We ran RPBE//r²SCAN+rVV10 on the etch step (*O)2SiCl2 + HCl(g) → (*O)SiCl3 + *OH (HCl breaking the Si-O back bond; once the site has reacted with 1 HCl) on (101) face of low cristobalite (SiO2) bearing 4.9 Cl atoms per nm² (periodic slab with a lateral area of 1.63 nm²) (remark: r2SCAN+rVV10 missed its lab check on barriers) and found that its forward barrier from the adsorbed state is 1.69 eV, its transition-state energy relative to the separated reactants is 2.02 eV, its reverse activation barrier is 0.58 eV and its effective activation energy E_a,eff (greatest rise from any state to any later state) is 2.02 eV.